Simulation summary

* α-cristobalite SiO2: DD-r²SCANH offset of the lowest direct gap above the band gap computed with DD-r²SCANH 0.00 eV
* calcium silver silicide (CaAg2Si2) [I4/mmm, no. 139]: phonons alone in r²SCAN, at 300 K electron mean free path λ at 300 K (r2SCAN) 17.2 nm